DFT results

When orthorhombic Ba3Mg4Si4 (Immm, no. 71) is calculated with r2SCAN meta-GGA, the Vzz at the Mg nucleus is 0.61 ×10²¹ V/m², the Mg-site field-gradient asymmetry parameter is 0.54, the Mg NQCC (absolute value) is 2.92 MHz and the highest-frequency Mg NQR line is 0.833 MHz. We ran r2SCAN+rVV10 on monoclinic Ba6AsP2N (P2_1/c, no. 14) and found that its Vzz at the N nucleus is 1.34 ×10²¹ V/m², its N-site field-gradient asymmetry parameter is 0.72, its N NQCC (absolute value) is 0.660 MHz and its highest-frequency N NQR line is 0.613 MHz. We ran r2SCAN+rVV10 on monoclinic Na2PbTcCl8 (P2/m, no. 10) and found that its Vzz at the Tc nucleus is -1.47 ×10²¹ V/m², its Tc-site field-gradient asymmetry parameter is 0.06, its Tc NQCC (absolute value) is 4.59 MHz and its highest-frequency Tc NQR line is 0.765 MHz. We ran r2SCAN meta-GGA on cubic Ti3RhAl2C (Fd-3m, no. 227) and found that its Vzz at the Ti nucleus is -5.02 ×10²¹ V/m², its Ti-site field-gradient asymmetry parameter is 0.47, its Ti NQCC (absolute value) is 30.0 MHz, its highest-frequency Ti NQR line is 6.28 MHz, its Vzz at the Rh nucleus is 5.71 ×10²¹ V/m² and its Rh-site field-gradient asymmetry parameter is 0.00. We ran r2SCAN meta-GGA on tetragonal Ni12Al3Sb (P4/mmm, no. 123) and found that its Vzz at the Sb nucleus is 6.27 ×10²¹ V/m², its Sb-site field-gradient asymmetry parameter is 0.00, its Sb NQCC (absolute value) is 82.3 MHz and its highest-frequency Sb NQR line is 24.7 MHz. When RbCdRhF6 (Imma) is calculated with r2SCAN meta-GGA, the Vzz at the Rb nucleus is 0.43 ×10²¹ V/m², the Rb-site field-gradient asymmetry parameter is 0.06, the Rb NQCC (absolute value) is 1.40 MHz, the highest-frequency Rb NQR line is 0.702 MHz, the Vzz at the Cd nucleus is 8.15 ×10²¹ V/m² and the Cd-site field-gradient asymmetry parameter is 0.66. When HfZrNi (Ima2) is calculated with r2SCAN meta-GGA, the Vzz at the Hf nucleus is -18.0 ×10²¹ V/m², the Hf-site field-gradient asymmetry parameter is 0.60, the Hf NQCC (absolute value) is 1464 MHz, the highest-frequency Hf NQR line is 302 MHz, the Vzz at the Zr nucleus is -7.47 ×10²¹ V/m² and the Zr-site field-gradient asymmetry parameter is 0.64. We ran r2SCAN meta-GGA on hexagonal iron diboride (FeB2) (P6_3/mmc, no. 194) and found that its Vzz at the Fe nucleus is -4.84 ×10²¹ V/m², its Fe-site field-gradient asymmetry parameter is 0.00, its Vzz at the B nucleus is -0.43 ×10²¹ V/m², its B-site field-gradient asymmetry parameter is 0.00, its B NQCC (absolute value) is 0.418 MHz and its highest-frequency B NQR line is 0.209 MHz. When MnTi2SbO8 (Cmmm) is calculated with r2SCAN+U, the Vzz at the Mn nucleus is -8.18 ×10²¹ V/m², the Mn-site field-gradient asymmetry parameter is 0.52, the Mn NQCC (absolute value) is 65.3 MHz, the highest-frequency Mn NQR line is 18.7 MHz, the Vzz at the Ti nucleus is -3.02 ×10²¹ V/m² and the Ti-site field-gradient asymmetry parameter is 0.76. When rhombohedral Rb4ScNp3Te8 (R-3m, no. 166) is calculated with r2SCAN+rVV10, the Vzz at the Sc nucleus is -0.149 ×10²¹ V/m², the Sc-site field-gradient asymmetry parameter is 0.00, the Sc NQCC (absolute value) is 0.792 MHz and the highest-frequency Sc NQR line is 0.170 MHz. We ran r2SCAN meta-GGA on tetragonal Ca3NbPd12 (P4/mmm, no. 123) and found that its Vzz at the Nb nucleus is -0.66 ×10²¹ V/m², its Nb-site field-gradient asymmetry parameter is 0.00, its Nb NQCC (absolute value) is 5.12 MHz and its highest-frequency Nb NQR line is 0.854 MHz. When NiFe3Cr2(PO4)6 (P1) is calculated with r2SCAN+U, the Vzz at the Ni nucleus is -6.73 ×10²¹ V/m², the Ni-site field-gradient asymmetry parameter is 0.36, the Ni NQCC (absolute value) is 26.4 MHz and the highest-frequency Ni NQR line is 13.5 MHz.